First-principles data

Crystal & Case & Theory & Remark & Result \\
\hline
a-Ga-Zn-O (cation ratio Ga:Zn = 2:1) & Zn atom (bonded to 5 O; to 4 O without the defect; 3.29 Å from the defect) at an O vacancy holding two H (charge 0; as two H on metals; the missing O was bonded to 2 Ga and 2 Zn; nearest metals Ga at 2.2 Å, Ga at 2.4 Å, Zn at 2.5 Å, Zn at 2.6 Å and Ga at 3.6 Å) & r²SCAN & such values missed their lab check; a learned potential made the glass & quadrupole coupling C_Q of ⁶⁷Zn -19.0 MHz; field-gradient asymmetry η 0.13 \\
a-In-Zn-O (cation ratio In:Zn = 1:1) & Zn atom (neighbours O at 1.85, 1.93 and 2.02 Å; H at 1.86 Å; nearest metal Zn at 2.84 Å; 1.86 Å from the defect) at an O vacancy holding one H (charge +1; as H on metal; the missing O was bonded to 1 In and 3 Zn; nearest metals In at 1.8 Å, Zn at 2.1 Å, Zn at 2.3 Å, Zn at 3.1 Å and Zn at 3.3 Å) & HSE06 on r2SCAN geometries & such values missed their lab check; a learned potential made the glass; includes a lasting rearrangement of the glass & quadrupole coupling C_Q of ⁶⁷Zn -32.6 MHz; field-gradient asymmetry η 0.63 \\
a-InGaZnO (In:Ga:Zn = 2:1:3) & Zn atom (bonded to 4 O at 1.97 to 2.06 Å), sample 4, generated by quenching, no defect introduced & LAK on r2SCAN geometries & such values missed their lab check; a learned potential made the glass & quadrupole coupling C_Q of ⁶⁷Zn -10.8 MHz \\
a-InGaZnO (In:Ga:Zn = 1:1:4) & Zn atom (bonded to 4 O; 3.70 Å from the defect) at an O vacancy (charge 0; the missing O was bonded to 2 Ga and 2 Zn; nearest metals Ga at 1.5 Å, Ga at 1.6 Å, Zn at 2.5 Å, Zn at 2.8 Å and Zn at 3.3 Å) & HSE06 on r2SCAN geometries & such values missed their lab check; a learned potential made the glass; includes a lasting rearrangement of the glass & quadrupole coupling C_Q of ⁶⁷Zn 14.7 MHz \\
amorphous In-Ga-Zn oxide (In:Ga:Zn = 3:2:1) & Zn atom (bonded to 5 O and 1 H; to 5 O without the defect; 1.82 Å from the defect) at interstitial H (charge -1; as H on metal; nearest metals Zn at 1.7 Å, Zn at 1.8 Å, Ga at 3.1 Å, Zn at 3.1 Å and Ga at 3.2 Å) & HSE06 on r2SCAN geometries & such values missed their lab check; a learned potential made the glass; usually not the lowest form at this charge & quadrupole coupling C_Q of ⁶⁷Zn 5.2 MHz \\
a-InGaZnO (In:Ga:Zn = 1:3:6) & Zn atom (bonded to 4 O; 3.92 Å from the defect) at an O vacancy holding two H (charge +2; as one H on metal and a hydroxyl; the missing O was bonded to 2 Ga and 1 Zn; nearest metals Ga at 1.8 Å, Ga at 1.9 Å, Zn at 2.6 Å, Zn at 3.2 Å and Ga at 3.4 Å) & HSE06 on r2SCAN geometries & such values missed their lab check; a learned potential made the glass; the sign means little, as η is near 1 & quadrupole coupling C_Q of ⁶⁷Zn 12.0 MHz \\
a-Ga-Zn-O (cation ratio Ga:Zn = 1:5) & Zn atom (bonded to 4 O at 1.89 to 2.04 Å), sample 3, generated by quenching, no defect introduced & r2SCAN with semicore states & such values missed their lab check; a learned potential made the glass & quadrupole coupling C_Q of ⁶⁷Zn -21.0 MHz \\
amorphous Ga-Zn oxide (Ga:Zn = 1:1) & Zn atom (bonded to 4 O; 2.65 Å from the defect) at interstitial H (charge -1; as a hydroxyl; nearest metals Zn at 2.4 Å, Zn at 2.4 Å, Zn at 2.6 Å, Zn at 2.7 Å and Zn at 3.2 Å) & LAK on r2SCAN geometries & such values missed their lab check; a learned potential made the glass; metals trap two of the electrons; includes a lasting rearrangement of the glass & quadrupole coupling C_Q of ⁶⁷Zn 20.9 MHz \\
a-In-Zn-O (cation ratio In:Zn = 1:2) & Zn atom (bonded to 4 O at 1.94 to 2.15 Å), sample 4, generated by quenching, no defect introduced & r2SCAN with semicore states & such values missed their lab check; a learned potential made the glass & quadrupole coupling C_Q of ⁶⁷Zn -26.5 MHz \\
a-InGaZnO (In:Ga:Zn = 4:2:3) & Zn atom (bonded to 4 O; to 5 O without the defect; 1.92 Å from the defect) at an O vacancy (charge 0; the missing O was bonded to 1 In, 1 Ga and 1 Zn; nearest metals Ga at 1.7 Å, Zn at 1.9 Å, In at 2.4 Å, Zn at 3.0 Å and Zn at 3.5 Å) & LAK on r2SCAN geometries & such values missed their lab check; a learned potential made the glass & quadrupole coupling C_Q of ⁶⁷Zn 14.6 MHz \\
amorphous Ga-Zn oxide (Ga:Zn = 1:2) & Zn atom (bonded to 4 O; 3.68 Å from the defect) at an O vacancy (charge 0; the missing O was bonded to 2 Ga and 1 Zn; nearest metals Zn at 1.5 Å, Ga at 1.9 Å, Ga at 2.4 Å, Ga at 2.9 Å and Zn at 3.2 Å) & HSE06 on r2SCAN geometries & such values missed their lab check; a learned potential made the glass; includes a lasting rearrangement of the glass & quadrupole coupling C_Q of ⁶⁷Zn 33.9 MHz \\
amorphous InGaZnO4 with a low mass density of 5.24 g cm⁻³ & Zn atom (bonded to 4 O; 3.59 Å from the defect) at an O vacancy holding one H (charge -1; as H on metal; the missing O was bonded to 2 In and 1 Zn; nearest metals In at 1.5 Å, In at 1.8 Å, Zn at 2.1 Å, Ga at 3.3 Å and Zn at 3.5 Å) & LAK on r2SCAN geometries & such values missed their lab check; a learned potential made the glass; it may ionize in a larger cell; metals trap two of the electrons, and in HSE06 such forms are almost never as stable as charge +1 & quadrupole coupling C_Q of ⁶⁷Zn 24.7 MHz \\